We ran PBEsol on Ag4 Al3 [Immm, #71] (-2% biaxial strain parallel to (001)) and found that its minimum optical phonon frequency ω_min at the Γ point (imaginary modes negative) is 62.06 cm^-1.

We ran EAM (force field) on Co1 Cu1 Pd8 [Cmmm, #65] (under 9 GPa) and found that its minimum optical phonon frequency ω_min at the Γ point (imaginary modes negative) is 93.70 cm^-1.

When CuCdAlS3 [Cm] is calculated with SevenNet-0 (machine-learned potential), the minimum optical phonon frequency ω_min at the Γ point (imaginary modes negative) is 62.10 cm^-1.

When ordered In₀.₅Al₀.₅P₀.₅Sb₀.₅ [Pmc2₁, #26] is calculated with PBEsol, the minimum optical phonon frequency ω_min at the Γ point (imaginary modes negative) is 31.77 cm^-1, the directionally averaged lattice thermal conductivity κL at 300 K is 14.15 W/m·K and the isotopically pure lattice thermal conductivity κ_pure at 300 K, averaged over x, y and z is 14.23 W/m·K.

We ran PBEsol on Ag4 Te4 Ti1 [I4̄2m, #121] (-1.5% biaxial strain parallel to (110)) and found that its minimum optical phonon frequency ω_min at the Γ point (imaginary modes negative) is 31.58 cm^-1.

We ran r2SCAN+D3(BJ) on Br2 I2 Sn1 [C2/c, #15] (under 4.5 GPa) and found that its minimum optical phonon frequency ω_min at the Γ point (imaginary modes negative) is 32.69 cm^-1.

We ran PBEsol on ordered In₁.₅Ga₀.₅NSb [C2/m, #12] and found that its minimum optical phonon frequency ω_min at the Γ point (imaginary modes negative) is -133.3 cm^-1.

When ZnPb2S3 [Immm] is calculated with r²SCAN, the minimum optical phonon frequency ω_min at the Γ point (imaginary modes negative) is -128.8 cm^-1.

We ran LDA on delafossite CuInO2 [R-3m] (+2.4% shear strain between [11-20] and [1-100]) and found that its minimum optical phonon frequency ω_min at the Γ point (imaginary modes negative) is 123.9 cm^-1.

We ran HSE06 on Nb1 Re2 V1 [Fm3̄m, #225] and found that its minimum optical phonon frequency ω_min at the Γ point (imaginary modes negative) is 182.3 cm^-1.

When ordered AlTlTe₀.₅Se₁.₅ [P3m1, #156] is calculated with HSEsol, the minimum optical phonon frequency ω_min at the Γ point (imaginary modes negative) is 32.46 cm^-1.

When Al1 N1 Sc3 [P6₃/mmc, #194] is calculated with HSE06, the minimum optical phonon frequency ω_min at the Γ point (imaginary modes negative) is 125.6 cm^-1.